Calculated properties

La2Y2N3F3 (Pm) | DFT-PBE | average distance d_avg from La to the 7 nearest atoms 2.526 Å